DFT results

1. intermediate along the hydrolytic pathway breaking the Si-Ge bond of SiH3-GeH3 (cluster model for SiGe) by water, aided by NH3, in aqueous medium, 3 further explicit waters, etchant at 1 mol/L, direct path with no adduct; at this point: with the bond broken and a new group on the center: ωB97M-V/SMD//B3LYP-D4 intrinsic atomic orbital charge on the central Si 1.02 e, intrinsic atomic orbital charge on the leaving Ge -0.35 e, Si-O Wiberg bond order (new bond) 0.73
2. second intermediate in the aqueous cleavage of the Si-Ge bond of Si(GeH3)3-GeH3 (a cluster model of SiGe) by OH⁻ with N(CH3)4⁺, 3 further explicit waters, etchant at 1 mol/L, its parts already together, associative path; at this point: with the bond broken and a new group on the center: ωB97M-V/SMD//B3LYP-D4 intrinsic atomic orbital charge on the central Si 0.60 e, intrinsic atomic orbital charge on the leaving Ge -0.37 e, Si-O Wiberg bond order (new bond) 0.74
3. fourth transition state in the aqueous cleavage of the Si-N bond of Si(NHSiH3)(NH2)2-NHSiH3 (a cluster model of silicon nitride) by HF with HCl, 3 further explicit waters, etchant at 1 mol/L, its parts already together, associative path; at this point: Si-N breaks: ωB97M-V/SMD//B3LYP-D4 intrinsic atomic orbital charge on the central Si 1.86 e, intrinsic atomic orbital charge on the leaving N -1.04 e
4. second intermediate of Si-Si bond cleavage by F⁻ in water, computed on the Si(SiH3)(OH)2-SiH3 cluster model of silicon, 1 further explicit water, etchant at 1 mol/L, associative path; at this point: with the bond broken and a new group on the center: ωB97M-V/SMD//B3LYP-D4 intrinsic atomic orbital charge on the central Si 1.57 e, intrinsic atomic orbital charge on the leaving Si -0.27 e, Si-F Wiberg bond order (new bond) 0.58
5. transition state 3 of the Si(GeH3)(SiH3)(OH)-GeH3 + OH⁻ reaction in water (Si–Ge scission pathway, cluster model of SiGe), 3 further explicit waters, etchant at 1 mol/L, associative path; at this point: H transfer: ωB97M-V/SMD//B3LYP-D4 intrinsic atomic orbital charge on the central Si 1.11 e, intrinsic atomic orbital charge on the leaving Ge -0.07 e
6. second intermediate in the aqueous cleavage of the Si-H bond of SiH(OH)2-H by OH⁻, 3 further explicit waters, etchant at 1 mol/L, associative path; at this point: with the bond broken and a new group on the center: ωB97M-V/SMD//B3LYP-D4 intrinsic atomic orbital charge on the central Si 1.66 e, intrinsic atomic orbital charge on the leaving H -0.53 e
7. third transition state in the aqueous cleavage of the Si-Si bond of SiH2(SiH3)-SiH3 (a cluster model of silicon) by F⁻, 4 further explicit waters, etchant at 1 mol/L, associative path; at this point: 2 H transfers: ωB97M-V/SMD//B3LYP-D4 intrinsic atomic orbital charge on the central Si 0.90 e, intrinsic atomic orbital charge on the leaving Si 0.01 e
8. second intermediate (Int2) in aqueous OH⁻ cleavage of the Si-Si bond in the Si(OH)3-SiH2F silicon cluster model, 3 further explicit waters, etchant at 1 mol/L, associative path; at this point: with the bond broken and a new group on the center: ωB97M-V/SMD//B3LYP-D4 intrinsic atomic orbital charge on the central Si 1.93 e, intrinsic atomic orbital charge on the leaving Si 0.26 e
9. the third transition state in the aqueous cleavage of the Si-H bond of SiH-H on an edge of a ten-atom cage cut from silicon and capped with H, as on a (100) face (a cluster model of silicon) by OH⁻ with N(CH3)4⁺, 3 further explicit waters, etchant at 1 mol/L, its parts already together, associative path; at this point: H transfer: ωB97M-V/SMD//B3LYP-D4 intrinsic atomic orbital charge on the central Si 0.75 e, intrinsic atomic orbital charge on the leaving H -0.43 e